Mn5Si3-type Y5Si3, r2SCAN-optimized geometry by HSE06 + Boltzmann transport with a constant mean free path (remark: the same calculation in r2SCAN missed its lab check) → Hall carrier concentration n_H at 295 K (from the magnitude of the mean R_H) 0.387 ×10²² cm⁻³, μ_Hall/ℓ (T = 295 K, MFP ℓ in nm) 3.83 cm²/Vs
the gas-phase ion-pair formation e⁻ + NiCl2(py) → NiCl(py)⁺ + Cl⁻ + e⁻, py: pyridine by B2GP-PLYP-D3(BJ)//ωB97X-D3(BJ) (remark: not checked against measurements) → thermodynamic threshold (T = 0 K) 7.13 eV
MgCl2 surface with (10-14) orientation, top Mg atom (originally bonded to 5 Cl) carrying 1 NMe3, 1.56 nm² supercell by r2SCAN+rVV10 → Mg Bader charge 1.74 e, total Bader charge on the ligands 0.01 e, displacement of the Mg atom away from the surface 0.48 angstrom, shortest Mg-surface bond distance, d_min 2.45 angstrom, number of surface bonds retained by the Mg atom 5
one Cu atom on a free-standing pristine HfSe2 monolayer with the octahedral 1T structure, activated state for permeation through the membrane by r2SCAN+rVV10 (remark: the spin state depends on the k-mesh) → Hirshfeld moment on Cu 0.01 μB, net magnetic moment (spin) 1 μB
reaction Al(C2H5)2(acac)* → Al(C2H5)(acac)* + C2H5* on Al/Sc-terminated Al3Sc(111), acac: acetylacetonate by rev-vdW-DF2 (remark: this method puts whole depositions too far uphill) → reaction energy relative to isolated adsorbed species, without coadsorbate interactions -0.23 eV
zinc blende boron monophosphide in F-43m, Zn-on-B substitution by DD-RSH-CAM (remark: a charge may not be stable; this method missed its lab check) → q_max (stable charge states) 1 e, lowest value of q among the stable charge states -1 e
bixbyite In2O3, fluorine–fluorine complex (F_O–F_i), charge +1, spin 1/2, about C1 symmetry, nucleus: O with 4 In at 2.21 to 2.26 Å and 1 O at 2.46 Å, 2.46 Å from the atom with the most spin by DD-PBE0 on HSE06 geometries → isotropic hyperfine interaction with the oxygen-17 nucleus -28.3 MHz, ¹⁷O anisotropic hfi parameter (A∥ − a)/2 -60.7 MHz, C_Q(¹⁷O) -7.22 MHz, spin density integrated over the atom's Voronoi cell 0.372 electrons
amorphous indium gallium zinc oxide with an atomic ratio of In:Ga:Zn = 1:1:2, O atom (neighbours Zn at 1.95 Å (which has 5 O), Zn at 1.96 Å (4 O), Zn at 2.07 Å (4 O), In at 2.20 Å (4 O); 3.38 Å from the defect) at an O vacancy (charge 0; the missing O was bonded to 2 In and 2 Zn; nearest metals Zn at 1.7 Å, In at 1.7 Å, In at 2.3 Å, Zn at 3.0 Å and Ga at 3.5 Å) by DFT (r2SCAN) (remark: not checked against measurements; a learned potential made the glass; the structure isn't a minimum in HSE06; with the core hole its sign may differ) → initial-state O 1s core-level shift (CLS) from the mean O binding energy in the defect-free film 0.18 eV, O 1s binding energy shift without final-state effects, relative to the same atom in the absence of the defect -0.24 eV